Calculated properties

According to r²SCAN, Pt₂SiY in No. 63 has a field gradient Vzz (Pt) of -14.0 ×10²¹ V/m², a field gradient's asymmetry (Pt) of 0.98, a field gradient Vzz (Si) of -1.22 ×10²¹ V/m² and a field gradient's asymmetry (Si) of 0.74. According to r²SCAN, IrNiRh in No. 107 has a quadrupole coupling size (Ir) of 73.4 MHz and a highest NQR line (Ir) of 36.7 MHz. At the r2SCAN+rVV10 shifted to the HSE06 gap level, NaNbTe2 in P63/mmc shows an onset of direct absorption at 10 per μm of 1.51 eV. According to r2SCAN+SOC, β-FeP₄ in No. 15 (remark: The undoped crystal's own electrons and holes change the coefficient by 10 μV/K or more up to 10¹⁸ per cm³ at 900 K, and the second set's often at heavier doping and lower temperature too. Those values hang on the gap, and on giving electrons and holes the same relaxation time. r2SCAN usually makes a gap too narrow) has a undoped Seebeck coefficient (600 K) of -68 μV/K. At the r²SCAN level, Mg₄PtY in No. 51 shows an electrons outside the atoms per formula unit of 0.22. At the r2SCAN+rVV10 level, MnSeTeZn in No. 160 shows a rms displacement along one axis at 298 K (Zn) of 0.131 Å, a rms displacement along one axis at 298 K (Mn) of 0.130 Å, a rms displacement along one axis at 298 K (Te) of 0.116 Å and a rms displacement along one axis at 298 K (Se) of 0.121 Å. According to r2SCAN+rVV10, C14H14IN3O2 in P-1 has a mean Bader charge (H) of 0.04 e. Experiment gives O3SrTi (phase not stated) a defect level above the valence band of 0.6 eV (for Fe, 973 K, acceptor, approximate). At the r2SCAN with HSE06 band edges level, a Fe-for-Sr substitution (Fe_Sr) in cubic O₃SrTi in No. 221 (remark: The perfect crystal gains by a distortion that a defect or a carrier set off in another calculation, so it is probably unstable at 0 K, and these numbers are for the undistorted form) shows a transition level above valence band (+2/+1) of 1.33 eV, a transition level below conduction band (+2/+1) of 2.01 eV, a transition level above valence band (+1/0) of 2.38 eV, a transition level below conduction band (+1/0) of 0.96 eV and a transition level below conduction band (0/-1) of 0.13 eV.